[HSE06 hybrid DFT] zinc-blende GaAs in F-43m, B on Ga's site next to O on As's site, charge 0, spin 1/2, about C3v symmetry, nucleus: As with 4 Ga at 2.45 to 2.46 Å, 5.85 Å from the atom with the most spin, mean of 3 alike (remark: this charge is never the stable one): C_Q(⁷⁵As) = 3.47 MHz, quadrupole asymmetry parameter = 0.89, Voronoi spin population of the atom = 0.021 electrons, l = 0 projected spin population in the atom's PAW sphere = 0.003 electrons, p-projected spin magnetization within the atom's PAW sphere = 0.009 electrons